DFT results

| Compound | Symmetry | System | Method | Remark | Result |
|---|---|---|---|---|---|
| MoRe$_{16}$OsAs$_{42}$ | Cm, no. 8 | - | r²SCAN+rVV10 | - | net magnetic moment 0.00 μB/atom |
| GdHg$_{16}$Be$_{3}$PSe$_{19}$ | P1, no. 1 | - | HSEsol | - | net magnetic moment 0.17 μB/atom |
| HfCd | P4/nmm, no. 129 | - | r2SCAN meta-GGA | - | shear modulus 39 GPa; Young's modulus 102 GPa |
| Na2Au | I4/mcm | - | r²SCAN+rVV10 | - | formation energy -0.23 eV/atom |
| SrSn$_{2}$As$_{2}$ | R$\bar{3}$m, no. 166 | - | rev-vdW-DF2 | - | calculated band gap of a free layer 0.99 eV |
| K3W2Si2N8 | P-4 | - | r2SCAN meta-GGA | - | volume 17.5 Å³/atom |
| ZnSiAs$_{2}$ | P$\bar{4}$m2, no. 115 | - | r2SCAN meta-GGA | - | shear modulus 48 GPa; Young's modulus 119 GPa |
| pyrochlore Y$_{2}$Zr$_{2}$O$_{7}$ | - | - | HSE06 hybrid DFT | - | calculated least direct gap 4.46 eV; calculated band gap with spin-orbit coupling 4.41 eV |
| ordered Ge$_{0.5}$Si$_{0.5}$O$_{2}$ | P3$_{1}$21, no. 152 | (01$\bar{1}$2) face | r2SCAN meta-GGA | - | surface energy 1.02 J/m2 |
| Bi$_{4}$Sc$_{4}$TiSn$_{3}$O$_{24}$ | Cmm2, no. 35 | - | r²SCAN+rVV10 | - | net magnetic moment 0.00 μB/atom |
| Ta$_{9}$In$_{3}$N$_{4}$ | P6$_{3}$/mcm, no. 193 | - | r2SCAN meta-GGA | - | net magnetic moment 0.00 μB/atom |
| Ag$_{2}$Hg$_{2}$SiSe$_{3}$S$_{2}$ | C2, no. 5 | - | r2SCAN meta-GGA | - | volume 25.3 Å³/atom |
| Ti$_{2}$Co$_{3}$Ni$_{3}$ | P6$_{3}$/mmc, no. 194 | - | r2SCAN meta-GGA | - | density 8.11 g/cm³; energy above competing phases 35 meV/atom; cohesive energy 4.99 eV/atom; states at Fermi level 0.54 per eV per atom |
| PtCu$_{2}$Ag$_{5}$ | P4/mmm, no. 123 | (1 1 2) face, slab: large | RPBE | - | adsorption energy of H by RPBE -0.22 eV; adsorption energy of S by RPBE -0.85 eV; adsorption energy of H less that of S by RPBE 0.63 eV |
| IrSiTe | P2$_{1}$/c, no. 14 | (1 0 0) face | r2SCAN meta-GGA | - | ionization energy 5.26 eV |
| coloradoite (HgTe) | - | - | DFT-LDA | - | net magnetic moment 0.00 μB/atom |
| KZr$_{5}$O$_{2}$N$_{4}$ | R$\bar{3}$m, no. 166 | - | r2SCAN meta-GGA | - | share of the equilibrium shape on its main form of face 73 %; elongation of the equilibrium shape 1; sphericity of the equilibrium shape 0.60 |
| V$_{2}$F$_{9}$ | Cc, no. 9 | - | r²SCAN+U+rVV10 | the magnetic order is undecided | largest atomic moment 0.44 μB; magnetisation 0.09 T |
| Ag$_{2}$WS$_{4}$ | I$\bar{4}$2m, no. 121 | - | HSE06+D3 | - | calculated band gap 1.95 eV |
| La3NiInS7 | P63 | - | r2SCAN meta-GGA | - | largest atomic moment 1.41 μB; magnetisation 0.00 T; lead of parallel spins over the best other order -14 meV per magnetic atom |
| BaNiCu$_{4}$ | P$\bar{6}$m2, no. 187 | - | r2SCAN meta-GGA | - | formation energy 0.05 eV/atom |
| RbIn3Mo12Se5S7 | Pm | - | r²SCAN+rVV10 | - | volume 21.4 Å³/atom |
| CsRbMo3Tc3Sb3Se3 | P21/m | - | r²SCAN+rVV10 | - | volume 26.2 Å³/atom |
| Ga$_{2}$Se$_{5}$ | C2/m, no. 12 | - | the study of doping limits (r²SCAN+rVV10, against HSE06's band edges) | - | n-type doping limit below the conduction-band bottom 0.80 eV; p-type doping limit above the valence-band top 0.32 eV; higher doping limit 0.80 eV |